Within PET-OMat-S (machine-learned potential), Zn3HgS4 (P-43m) is found to have an average volume per atom of 21.7 Å³ per atom.